BGO (Bi4Ge3O12), O vacancy defect by r2SCAN with HSE06 band edges (remark: further charges may be stable) → ZPL position for electron capture by a center of charge +2 2.67 eV, relaxation energy for electron capture in charge state +2 1.81 eV, average phonon energy ⟨ħω⟩ for electron trapping at a defect of charge +2 17 meV, lower bound to the Huang-Rhys S factor for electron capture at a centre in charge state +2 103.6, classical barrier for nonradiative electron capture in the +2 charge state 0.10 eV, luminescence band maximum for radiative capture of an electron by the defect with charge +2 0.86 eV